Simulation summary

According to r2SCAN on r2SCAN+rVV10 geometries, an O atom (bonded to H, and to Si of the surface) of intact adsorbed OH on SiO₂ (amorphous, Si-CH₃ coverage 4.1 nm⁻²) (surface coverage 0.69 nm⁻²) (remark: one small patch, and a learned potential made the glass; at best metastable, as a reacted form is lower; a bond of the surface opens) has a ground-state Bader charge of O of -1.46 e, a q_Bader(O) with the core hole (hole charge included) of -0.84 e and an adsorbate Bader electron gain in the core-hole state (overstates charge transfer) of 0.21. At the transition-state theory on RPBE//r2SCAN+rVV10 level, the etch step (*NH)2(*O)SiF + HCl(g) → (*NH)2SiClF + *OH (HCl breaking the Si-O back bond) on amorphous Si₂N₂O with NH₂, OH and NH surface densities of 1.7, 3.4 and 3.4 nm⁻², respectively (at the Si initially coordinated to one F (1.59 Å), one O (1.64 Å) and two N (1.69, 1.71 Å), cleavage of its 1.64 Å bond, 1.18 nm² surface cell) (remark: r2SCAN+rVV10 missed its lab check on barriers; a higher saddle may lie on the way; a proton is already shared or passed in the adsorbed state; its edge-sharing tetrahedra may be unusually reactive; one patch of a glass that a learned potential made; one site of one small amorphous model; the surface is metastable, as it has a lower form) shows a log10 of the rate constant in s⁻¹ for reaction from the adsorbed state at 25 °C of -22.4, a log10 of the rate constant in s⁻¹ for reaction from the adsorbed state at 250 °C of -7.1 and a log10 of the rate constant in s⁻¹ for reaction from the adsorbed state at 600 °C of 1.0. At the ωB97X-D3(BJ) level, the transition state of the gas-phase oxidative addition Mo(EtCp)2 + NH3 → MoH(EtCp)2(NH2) (singlet-state reaction) shows an unsigned imaginary frequency νi of 1249 cm⁻¹ and a net Hirshfeld charge on the first reactant moiety of 0.15 e. At the r2SCAN with a full core hole level, an O atom (of a hydroxyl; neighbours Ga at 1.89 Å (which has 4 O), In at 2.22 Å (6 O); H at 0.966 Å; 0.97 Å from the defect) at interstitial H (charge +1; as a hydroxyl; nearest metals Ga at 2.5 Å, In at 2.7 Å, In at 3.0 Å, In at 3.3 Å and Zn at 3.5 Å) in amorphous InGaZnO_x (In/Ga/Zn molar ratio 2/1/1) (1 eV smearing, energy calibration from the experimental ZnO peak position) (remark: such values missed their lab check; a learned potential made the glass) shows an E_onset (O K-edge, σ = 0.25 Mb) of 533.95 eV, an absorption-weighted mean photon energy ⟨E⟩ at the O K edge from 528 to 548 eV of 539.40 eV, an O K-edge XAS peak position (1st of 2 peaks) of 535.7 eV and an energy position of oxygen K-edge XANES peak 2 of 2 of 541.0 eV. At the r2SCAN+rVV10 level, a surface N atom (bonded to 3 Al, and to Al of the adsorbate; 1.7 Å below the adsorbate-free surface's top heavy atom) beside the adsorbed product of the step N-AlEt2* + N2H4 → N-AlEt(NHNH2)* + C2H6 (earlier: AlEt3 monomer binds at N-H and loses Et as C2H6) on AlN(10-10), with one NH2 on each top Al and one H on each top N (coverage 1.08 per nm²) (remark: the product may have lower forms) shows a distance from N to its nearest bonded Al neighbour of 1.88 angstrom, a length of the longest nitrogen–aluminum bond of 1.90 angstrom and a surface–adsorbate N–Al bond length of 1.93 angstrom. According to r2SCAN+rVV10, one He atom in hydrogenated amorphous SiC with 42 atomic percent hydrogen (simulated as Si₄₀C₄₄H₆₀) (at one cell's bottleneck, in a ring of 13 Si and 13 C atoms, centred 1.23 Å from the nearest atom of the undisturbed glass, closest contact He to H 1.78 Å) (remark: not checked against measurements; the glass is a bond-switching model) has a permeation barrier (highest point on the lowest-barrier path through the glass, relative to the free gas) of 0.61 eV, a diffusion barrier (highest point on the lowest-barrier path through the glass, relative to the lowest-energy site) of 0.62 eV and a zero-point vibrational energy correction to the permeation barrier height of 0.05 eV. According to r2SCAN meta-GGA, Y-substituted wurtzite Al₀.₆₇Sc₀.₃₃N (16.7% cation-site substitution) ((0001) film, 0% biaxial strain, one Al₂₄Sc₁₆Y₈N₄₈ SQS, lowest-barrier unconstrained switching path found, 48 f.u.) (remark: not checked against measurements) has a ΔEsw (switching barrier) of 44.9 meV per formula unit. At the r2SCAN meta-GGA level, O on As's site next to interstitial H in zinc-blende GaAs [F-43m] (net spin 1 μB at charge +1 and 0 μB at charge 0, in a metastable form at charge 0) (remark: one charge is never the lowest (negative U); it has rearranged away from the named sites; from an extrapolated curve; such values missed their lab check) shows a Franck–Condon energy EFC in final charge state +1, from the ground-state geometry of initial charge state 0 of 0.76 eV. According to HSE06 hybrid DFT, a substitutional zinc impurity at the titanium site in anatase titanium dioxide [I4₁/amd] (charge -1, spin 1/2, about C2v symmetry, nucleus: Zn with 6 O at 2.01 to 2.21 Å, part of the defect, 2.21 Å from the atom with the most spin) (remark: this charge is never the stable one) has a zinc-67 nuclear quadrupole coupling constant (NQCC) of 12.5 MHz, an electric field gradient asymmetry parameter of 0.42, a spin-up minus spin-down electron count in the atom's Voronoi cell of 0.000 electrons, a PAW-sphere s spin population of the atom of -0.002 electrons, a PAW-sphere p spin population of the atom of -0.002 electrons and an integrated d spin density inside the atomic PAW sphere of 0.004 electrons. At the PBEsol on rescaled r2SCAN geometries level, cleavage on the (100) plane of zirconium disilicide [Cmcm] (C49-type (c < a < b setting), cleavage splitting one atomic layer between both surfaces, terminations of 1 Zr + 1 Si and 1 Zr + 3 Si per surface cell) (remark: not checked against measurements; may be of another magnetic state; this cut was chosen for its relaxed work, and a flat one may break fewer bonds) shows an unrelaxed work of separation (both surfaces combined) of 4.59 J m⁻² and a maximum traction under rigid separation (estimated at the r2SCAN peak-traction opening) of 27.3 GPa. According to PBEsol on r2SCAN+rVV10 geometries, a polar o-phase (Pca21) ZrO₂ (011) film with 8 layers of metal ions and vacuum on both sides (polar axis ∥ c, H₂O adsorbed on both sides (4 per side per 38 Å² cell), the positive side losing 1 H⁺ per cell to the negative side) (remark: not checked against measurements; the bare film is only metastable) has a reaction energy ΔE_rxn for H₂O uptake (per cell, bare-film reference, negative if downhill) of -10.006 eV. At the HSE06 hybrid DFT level, a substitutional scandium impurity at the silicon site in 4H-silicon carbide [P6₃mc] (4H polytype, charge 0, spin 1/2, on the quasi-cubic site of Si, about Cs symmetry, nucleus: Sc with 4 C at 2.10 to 2.16 Å, part of the defect, 2.16 Å from the atom with the most spin) (remark: transition-metal guests' couplings missed their lab check) shows an isotropic component of the ⁴⁵Sc hyperfine interaction of 14.4 MHz and a (A∥ − a_iso)/2 for the ⁴⁵Sc nucleus of 31.4 MHz.